Simulation summary

* gas-phase oxygen atom transfer (OAT) reaction of MoI4 with N2O forming MoOI4 and N2: ωB97M-V//ωB97X-D3(BJ) (remark: this method missed its lab check on activation energies; spin-contaminated) enthalpic barrier at 298 K from infinitely separated reactants along the singlet reaction path 154.0 kJ mol⁻¹
* an isolated pair of neutral Zr and I atoms, lowest electronic state found, positive if the I end is positive: scalar-relativistic r2SCAN dipole moment at R = 2.4 Å -2.39 D
* MoS2 monolayer covered by a parallel-oriented WS2 monolayer in AbA BcB registry, stacking order: bottom → top, anions: uppercase, lattices: strained to match, doping: symmetric dual gate, carrier temperature: 300 K, geometry: fixed: r2SCAN+rVV10 (remark: not checked against measurements) fraction of carriers in layer 1 from the bottom at an electron density of 0.3×10¹³ cm⁻² 1, fraction of carriers in layer 2 from the bottom at an electron density of 0.3×10¹³ cm⁻² 0.00, fraction of carriers in layer 1 from the bottom at an electron density of 1×10¹³ cm⁻² 1, fraction of carriers in layer 2 from the bottom at an electron density of 1×10¹³ cm⁻² 0.00, fraction of carriers in layer 1 from the bottom at an electron density of 3×10¹³ cm⁻² 0.97, fraction of carriers in layer 2 from the bottom at an electron density of 3×10¹³ cm⁻² 0.03
* aqueous cleavage of the Si-O bond of Si(OH)2F-OSiH3 (a cluster model of SiO2) by water (helped by NH4⁺), associative attack at 1 molar etchant, with 3 more water molecules included explicitly: ωB97M-V/SMD//B3LYP-D4 (remark: this method missed its lab check) electronic energy of the adduct (third intermediate) referenced to the infinitely separated reactants -16.2 kJ mol⁻¹, TS4 electronic energy relative to infinitely separated reactants (Si-O bond scission) -13.6 kJ mol⁻¹, electronic energy of the exit-channel complex relative to the separated-reactant asymptote -35.0 kJ mol⁻¹